DFT results

At the r2SCAN meta-GGA level, ScCoNiB2 [I-4m2, tetragonal] shows an imaginary part of the interband dielectric function at 0.5 eV of 30, an imaginary part of the interband dielectric function at 0.75 eV of 39, an imaginary part of the interband dielectric function at 1 eV of 33, an imaginary part of the interband dielectric function at 1.25 eV of 30, an imaginary part of the interband dielectric function at 1.5 eV of 27 and an imaginary part of the interband dielectric function at 2 eV of 17.